DFT results

Q: What does optB88-vdW give for a substitutional iron impurity at the manganese site (FeMn) in G-phase Al12Mn (1 out of 4) (remark: doubtful: it includes the strain energy of another functional's geometry)?
A: The substitution energy is 0.0 eV.

Task: estimate the SevenNet-l3i5 (machine-learned potential) result for a substitutional germanium impurity at the lead site (GePb) (site 5 of 6) in Pb6S2Se3Te (Pm) (1 out of 12).
Answer: substitution energy 0.8 eV

Task: estimate the BLYP result for a substitutional hafnium impurity at the titanium site (HfTi) in In5Ti2 (P4/mbm) (1 out of 8) (remark: doubtful: it includes the strain energy of another functional's geometry).
Answer: substitution energy 0.0 eV

Q: What does AM05 give for Zn substituting for Ga in Sc5Ga2Te (Fmmm) (1 in 8) (remark: doubtful: it includes the strain energy of another functional's geometry)?
A: The substitution energy is 0.7 eV.

Task: estimate the DFT (r2SCAN) result for a substitutional platinum impurity at the palladium site (PtPd) (site 2 of 3) in Pd4Zr3 (R-3) (1 out of 16).
Answer: substitution energy -0.7 eV

Task: estimate the PET-OMat-S+D3(BJ) (machine-learned potential) result for As substituting for Te (site 1 of 3) in MgTe (R3m) (1 in 21).
Answer: substitution energy 1.2 eV

Task: estimate the DFT (r2SCAN) result for a substitutional beryllium impurity at the boron site (BeB) in AlIn2BSb4 (Pmm2) (1 out of 4) (remark: doubtful).
Answer: substitution energy -1.6 eV

Task: estimate the PET-MAD-S 1.6 (machine-learned potential) result for a substitutional chlorine impurity at the tellurium site (ClTe) (3-fold site) in In3Te4 (R-3m) (1 out of 16) (remark: doubtful: it includes the strain energy of another functional's geometry).
Answer: substitution energy -1.1 eV

Q: What does DFT (r2SCAN) give for a substitutional copper impurity at the platinum site (CuPt) in PtY2Si3 (P6/mmm) (1 out of 4)?
A: The substitution energy is 1.9 eV.

Task: estimate the DFT (r2SCAN) result for a substitutional titanium impurity at the aluminum site (TiAl) (site 2 of 3) in Al3Ga3In2P8 (Pm) (1 out of 6).
Answer: substitution energy 0.7 eV

Q: What does hybrid DFT (HSE06) give for a substitutional sulfur impurity at the phosphorus site (SP) in Fe2SrP4 (I4/mmm) (1 out of 16)?
A: The substitution energy is 0.3 eV.

Task: estimate the WC result for a substitutional lead impurity at the copper site (PbCu) in wurtz-stannite Cu2MgSiS4 (1 out of 8) (remark: doubtful: it includes the strain energy of another functional's geometry).
Answer: substitution energy 2.3 eV

Q: What does DFT (r2SCAN) give for a substitutional antimony impurity at the bismuth site (SbBi) in Bi2CuPd9 (P4/mmm) (1 out of 4)?
A: The substitution energy is -0.6 eV.

Task: estimate the PET-MAD-S 1.6 (machine-learned potential) result for a substitutional germanium impurity at the gallium site (GeGa) (5-fold site) in Ga2PtIrLa (Cmme) (1 out of 12).
Answer: substitution energy -0.2 eV

Q: What does r2SCAN+SOC give for a substitutional iodine impurity at the tellurium site (ITe) in Nb2Te (P4/nmm) (1 out of 8) (remark: doubtful: it includes the strain energy of another functional's geometry)?
A: The substitution energy is 0.8 eV.

Task: estimate the MACE-MPA-0 (machine-learned potential) result for a substitutional palladium impurity at the rhodium site (PdRh) in CuPtRhNb (I-4m2) (1 out of 8).
Answer: substitution energy 0.2 eV